Task: estimate the r²SCAN result for Ni2ZrTm2 (space group Pnnm).
Answer: mass per unit volume 8.94 g/cc, signed distance to the hull of all other phases (positive above) 36 meV/atom and D(EF) 0.94 per eV per atom

Q: What does r²SCAN give for a Ra3As2O8(0001) slab (space group P-3m1)?
A: The energy of adsorption of H2O is -0.75 eV.